| crystal | space group | case | theory | refractive index at 589 nm with excitons |
|---|---|---|---|---|
| orthorhombic ZrSrO3 | #62 | +2.4% uniaxial strain along [100] | HSE06+BSE | 2.161 |